| Crystal | Symmetry | Case | Method | Result | experiment |
|---|---|---|---|---|---|
| As4 Hf2 Pd1 | P$\bar{4}$m2, #115 | - | r²SCAN | DOS within ~0.2 eV of E$_{F}$ 0.342 states/eV per atom | - |
| H6 Mn1 Rb3 | Fm$\bar{3}$m, #225 | - | r2SCAN+SOC | DOS within ~0.2 eV of E$_{F}$ 0.644 states/eV per atom; largest on-site spin moment 2.281 Bohr magnetons; highest atom-resolved orbital moment m$_{L}$ in absolute value 0.075 Bohr magnetons | - |
| Ta2Mo3 | I4/mmm | - | HSE | DOS within ~0.2 eV of E$_{F}$ 0.482 states/eV per atom; Hill shear modulus 92.49 GPa; VRH-averaged elastic modulus E 247.4 GPa; single-crystal elastic constant C11 454.7 GPa; single-crystal elastic constant C12 144.6 GPa; single-crystal elastic constant C13 160.4 GPa | - |
| Mn3 Si1 | P6$_{3}$/mmc, #194 | moments aligned in the same direction | LDA | DOS within ~0.2 eV of E$_{F}$ 1.658 states/eV per atom; spin polarization around the Fermi energy 24.94 %; largest on-site spin moment 0.641 Bohr magnetons | Mn3 Si1 (D0_3, Fm-3m): ordered moment = 0.19 μB (for Mn, 4.2 K, B/D sites) |
| ZrFe2B4 | Immm | on the lattice of TaFe2B4 | r²SCAN | DOS within ~0.2 eV of E$_{F}$ 0.577 states/eV per atom; spin polarization around the Fermi energy -62.42 %; largest on-site spin moment 1.595 Bohr magnetons | - |
| Ge1 La1 Ru2 Si1 | I4mm, #107 | ε$_{biax}$ = +2.25% in the (001) plane, all other strains zero | r²SCAN | DOS within ~0.2 eV of E$_{F}$ 0.413 states/eV per atom; strain energy per atom 19.38 meV/atom; average in-plane stress (tensile positive) 7.312 GPa | - |
| Ag3 Cd1 Y4 | P4/mmm, #123 | - | GGA-PBEsol | DOS within ~0.2 eV of E$_{F}$ 0.781 states/eV per atom | - |
| Cd1 Cu2 Se4 Sn1 | Pmm2, #25 | [001], [010] shear strain component = +3% | GGA-PBEsol | DOS within ~0.2 eV of E$_{F}$ 0.098 states/eV per atom; strain energy per atom 1.913 meV/atom; τ 0.846 GPa | - |